Simulation summary

aminated monoclinic HfO2(001) slab with 3.8 NH2 and 3.8 OH per nm², both in bridge sites, surface Hf atom (bonded to 5 O and N, and to F of the adsorbate; 1.1 Å below the adsorbate-free surface's top heavy atom; Hf-O 2.08 to 2.32 Å, Hf-N 2.23 Å, Hf-adsorbate F 1.97 Å) beside reacted ClF3 (split into ClF (with no bond to the surface) and 2 × F (on Hf)), surface coverage 0.95 nm⁻² by HSE06 ΔSCF on r2SCAN+rVV10 geometries (remark: its lab check passed, but had no case like this; the surface is metastable, as it has a lower form; its calibration, in a metal, may not carry over; other products may be lower; less sure for a transition metal in a compound) => BE(Hf 4f7/2) relative to E_vac of the surface prior to adsorption (single-line experimental calibration) 21.10 eV
indium aluminum phosphide (InAl3P4) (P-43m), W(i) defect, ordered alloy by DD-RSH-CAM => nearest-neighbour distance d_NN of W (neighbour: P), charge +3 2.63 Å, nearest-neighbour distance d_NN of W (neighbour: Al), charge +2 2.56 Å, nearest-neighbour distance d_NN of W (neighbour: Al), charge +1 2.55 Å, nearest-neighbour distance d_NN of W (neighbour: Al), charge 0 2.53 Å
aluminum nitride (AlN), Ca(Al)-Sc(Al) pair, charge 0, spin 1/2, about C1 symmetry, nucleus: Al with 4 N at 1.86 to 1.90 Å, 1.9 Å from the atom with the most spin by r2SCAN on HSE06 geometries => ²⁷Al quadrupolar coupling constant 5.69 MHz, Voronoi spin population of the atom -0.006 electrons
amorphous Ga-Zn oxide (Ga:Zn = 1:2), O atom (bonded to 1 Ga and 3 Zn at 1.88 to 2.07 Å), defect-free, quenched sample 7 by r2SCAN with semicore states (remark: such values missed their lab check; a learned potential made the glass) => ¹⁷O quadrupolar coupling constant C_Q -2.46 MHz
amorphous gallium zinc oxide with an atomic Ga:Zn ratio of 1:5, Zn atom (with a share of the trapped electrons; neighbours O at 2.00, 2.00 and 2.09 Å; nearest metal Zn at 2.43 Å; 2.25 Å from the defect) at interstitial H (charge -1; as a hydroxyl; nearest metals Zn at 2.2 Å, Zn at 2.4 Å, Zn at 2.4 Å, Zn at 2.4 Å and Zn at 2.8 Å) by LAK on r2SCAN geometries (remark: such values missed their lab check; a learned potential made the glass; it may ionize in a larger cell; metals trap two of the electrons, and in HSE06 such forms are almost never as stable as charge +1; includes a lasting rearrangement of the glass) => ⁶⁷Zn quadrupolar coupling constant C_Q 16.6 MHz, asymmetry η_Q of the quadrupole coupling tensor 0.45
amorphous indium zinc oxide with an atomic In:Zn ratio of 2:1, Zn atom (neighbours O at 2.00, 2.03, 2.10 and 2.13 Å; H at 1.91 Å; nearest metal In at 2.97 Å; 1.91 Å from the defect) at interstitial H (charge -1; as H on metal; nearest metals Zn at 1.9 Å, In at 2.0 Å, Zn at 2.1 Å, Zn at 2.8 Å and In at 3.3 Å) by HSE06 ΔSCF on r2SCAN geometries (remark: not checked against measurements; a learned potential made the glass; usually not the lowest form at this charge; without the cell's charged background, about 0.2 eV higher per unit of positive charge) => E_B(Zn 2p) − ⟨E_B(Zn 2p, defect-free film)⟩ -0.10 eV
B substituting for Si at the coincidence interface of Si-terminated CoSi2(111) with N-terminated wurtzite AlN(000-1), substituting on the most open Si site, one solute atom per 1.10 nm², matched at 9:13 surface cells, rotated by 13.9°, AlN strained by 0.7% and 0.7% by r2SCAN meta-GGA (remark: not checked against measurements; an idealized interface, with no sites tried inside the AlN) => impurity segregation energy with respect to a substitutional lattice site in bulk CoSi2 (negative if bound) 0.09 eV
HfOF2 (amorphous), ligand transfer F* + Sn(acac)2 → acac* + SnF(acac), which hands acac to a top Hf atom (originally bonded to 6 F), simulation cell with a 1.39 nm² cross-section parallel to the surface by r2SCAN+rVV10 (remark: one site of one small amorphous model) => product-state length of the new O-Hf bond 2.06 Å
tetragonal GeO2, N(O) defect, spin state with total moment 0 μB for defect charge +5 and 1 μB for defect charge +4, metastable form of the defect at charge +4 by r2SCAN meta-GGA (remark: it has rearranged away from the named sites; the same atoms are lower as another defect; an unsure charge correction; such values missed their lab check) => ΔE_rel at q = +5, initial geometry q = +4 1.24 eV, Huang–Rhys factor in charge state +5, starting from the geometry of charge state +4 28, accepting-mode phonon energy ħΩ for charge state +5, along the +5/+4 configuration coordinate 38 meV, accepting-mode phonon energy ħΩ for charge state +4, along the +5/+4 configuration coordinate 37 meV
sinoite (N2OSi2), F(O)-N(O) pair, charge +1, spin 1/2, about Cs symmetry, nucleus: N with 3 Si at 1.68 to 1.74 Å, 2.64 Å from the atom with the most spin, mean of 2 alike by PBEsol on HSE06 geometries => ¹⁴N isotropic hyperfine coupling constant 7.67 MHz, axial part b of the ¹⁴N hyperfine interaction (A∥ = a_iso + 2b) 3.33 MHz, ¹⁴N quadrupole coupling constant e²qQ/h -1.56 MHz, Voronoi spin population of the atom 0.062 electrons
Zn interstitial in a-ZrSiO4, charge state +2, averaged over cells by r2SCAN meta-GGA (remark: a learned potential made the glass) => Bader charge of Zn at the start of migration 1.37 e, initial-state total magnetic moment for migration 0.0 μ_B, first-neighbor distance of Zn at the starting point of the migration path 1.87 Å, E_strain of the glass (initial state of migration) 2.16 eV
silicon–oxygen bond rupture by HF2⁻ together with NH4⁺ in water for the Si(OSiH3)(CH3)2–OSiH3 cluster representing a low-k organosilicate, reactants plus 3 explicit H2O, preformed etchant complex conc. 1 M, associative mechanism by PBE0-D3(BJ)/SMD//B3LYP-D4 (remark: this method missed its lab check) => overall free-energy barrier ΔG‡ (25 °C, largest climb from the reactants or any earlier minimum) 80.8 kJ/mol, log10 of the Eyring rate constant per bond (s⁻¹) at 25 °C and 1 M preassociated etchant -1.4
S/Si(100), coverage 0.8 S nm⁻², adsorbed on the clean p(2×2) buckled-dimer reconstruction, reaction S(g) → S(surface), simulation cell with a 1.18 nm² cross-section parallel to the surface by rev-vdW-DF2//r2SCAN+rVV10 (remark: r2SCAN+rVV10 missed its lab check on metals) => mean differential reaction energy over the range from zero to this coverage -4.81 eV
MgO(s) (Fm-3m), etch reaction MgO(s) + 2 HCl(g) + 2 N2H4(g) → MgCl2(N2H4)2(g) + H2O(g) by rev-vdW-DF2//r2SCAN+rVV10 (remark: only r2SCAN+rVV10 has a lab check's verdict) => net reaction energy per atom removed -1.22 eV
loss of a C atom from CHCCHCH(O)CCHC* to the Rh(100) surface, leaving CHCCH(O)CHCCH* + C* by RPBE//rev-vdW-DF2 => forward barrier E_a,fwd, referenced to the adsorbed reactant 1.06 eV
the reaction CH2* → CH* + H* on Al/Ru-terminated RuAl(110) by rev-vdW-DF2 (remark: this method missed its lab check) => forward barrier E_a,fwd, referenced to the adsorbed reactant 0.20 eV